Computed values

Calculations on GaBP2 (P-4m2, #115) with PET-OMAD-S (machine-learned potential) yield a formation enthalpy of -0.22 eV/atom.
With LDA, we obtain for MgP2TiSe6 (C2, #5) (remark: not the ground state; doubtful: it includes the strain energy of another functional's geometry) a formation enthalpy of -0.54 eV/atom.
Calculations on NaKTaNbO6 (R3, #146) with PBEsol yield a formation enthalpy of -2.65 eV/atom.
Calculations on B2NSb (P3m1, #156) with r²SCAN (remark: doubtful: it includes the strain energy of another functional's geometry) yield a formation enthalpy of 0.77 eV/atom.